{"compound": "Si(100)-(2×1), with one OH and one H on each dimer, and every OH on the same side of the row", "system": "surface Si atom (bonded to O and 2 Si, and to C of the adsorbate; 1.4 Å below the adsorbate-free surface's top heavy atom) beside reacted CH2 (inserted into a surface Si-Si bond), coverage 0.85 per nm²", "method": "r2SCAN on r2SCAN+rVV10 geometries", "remark": "the surface is metastable, as it has a lower form; other products may be lower", "Bader effective charge of silicon in the ground state [e]": 1.59, "Si Bader charge (core-hole state, incl. hole charge) [e]": 0.48}
{"compound": "4H-silicon carbide", "space_group": "#186", "system": "Rh at an interstitial site (Rhᵢ), 4H polytype, charge -1, atom: Si with 4 C at 1.76 to 1.89 Å, 3.8 Å from the defect", "method": "DFT (r2SCAN)", "ground-state partial charge on silicon from Bader analysis [e]": 2.79, "shift in the QTAIM atomic charge of Si from its value in the defect-free crystal [e]": 0.06}